DFT results

LAK on r²SCAN geometries run on amorphous oxide with a metal composition of In:Ga:Zn = 1:3:6, 7 In atoms, defect-free, quenched sample 7 (remark: such values missed their lab check, which had only other elements; a learned potential made the glass) finished: mean size of the quadrupole coupling C_Q of ¹¹⁵In (over all) = 179 MHz, mean size of the quadrupole coupling C_Q of ¹¹⁵In (over the 4 bonded to 5 O) = 155 MHz
DFT-PBEsol run on bulk diffusion of Pt in Ru (remark: the same calculation in r2SCAN missed its lab check) finished: energy of the substitutional Pt above the most stable state of Pt there = 0.00 eV, energy of the pair of substitutional Pt and a vacancy on Ru sites above the most stable state of Pt there = 2.83 eV
r²SCAN+rVV10 run on α-cristobalite SiO2(101) with a single-silanol density of 4.9 nm⁻², band of the bend of OH bonded to Si (mixed with the Si-O stretch of OH bonded to Si; the lower in wavenumber of 2 such; one mode per cell) at the reacting site before the step Hf-O-H* + AlMe3 → Hf-O-AlMe2* + CH4 (earlier: HfCl4 binds at O-H and loses Cl as HCl, then H2O replaces the grafted group's Cl with OH, releasing HCl (three times)), 1.6 nm² cell finished: share of the named motion in the band = 67 %
DD-RSH-CAM run on MgZnSe2 (P-4m2), interstitial Cl, an ordered alloy (remark: a lower state may be missing; the guest may have taken a host atom's site; this method missed its lab check) finished: transition level above valence band (+1/-1) = 1.95 eV, transition level below conduction band (+1/-1) = 1.80 eV